First-principles data

r2SCAN+rVV10 predicts that a bilayer of α-In2Se3-type In2Te3 (fourfold side down) in AbBcA BaAcB stacking (sites lettered from the bottom, anions in capitals) (remark: not checked against measurements; rough, as the gap is nearly or fully closed; a layer's own planes slip at some shifts, so it may keep its form only by symmetry) has a potential step ΔV (upper minus lower vacuum) of -1851.5 mV and an interlayer electron transfer (bottom to top) of -3.90 ×10¹² cm⁻².

HSE06 hybrid DFT predicts that an iridium-for-silicon substitution in zircon-type HfSiO4 (remark: spin-orbit coupling matters here, and is left out; less sure for a partly filled d or f shell; an unsure finite-size correction; the host's gap may be too narrow) has an ε(4-/5-) − Ev of 5.88 eV and an Ec − ε(4-/5-) of 1.37 eV.

r2SCAN meta-GGA predicts that carbon hopping between interstitial positions in tantalum nitride Ta5N6 in P63/mcm (at rest C takes a site of N and pushes that atom out, at the highest saddle for diffusion within the (001) plane, C next to 2 N and 3 Ta) (remark: the real crystal is probably full of vacancies, unlike this ideal one; rough, from a coarse k-mesh) has a relaxation volume ΔV_rel of 11.7 Å3.

r2SCAN on HSE06 geometries predicts that a germanium-for-aluminum substitution next to an oxygen self-interstitial in α-Al2O3 in R-3c (charge 0, spin 1/2, about C1 symmetry, nucleus: Ge with 6 O at 1.83 to 2.03 Å, part of the defect, 2.77 Å from the atom with the most spin) (remark: this charge is never the stable one) has an e²qQ/h of ⁷³Ge of 30.3 MHz and a N↑ − N↓ in the atom's Voronoi cell of -0.006 electrons.